Calculated properties

Crystal  Symmetry  Theory  Remark  Result
Co6 Ni1 Ta1  P4/mmm, tetragonal  r²SCAN  -  V/N 11.4 Å³ per atom
Pr2RuO5  P4/n  r²SCAN  4f moments left out  net spin moment 0.00 μ_B/atom
Bi2 Co1 Cu1 O6  P2_1/m, monoclinic  HSE06+D3  -  E_form -0.99 eV/atom
As2 Au5 Ti2  Pc, monoclinic  r²SCAN+rVV10  -  density ρ 13.04 g/cm^3; energy relative to competing phases 54 meV per atom; cohesive energy of the solid 4.32 eV/atom; total density of states (TDOS) at EF 0.39 per eV per atom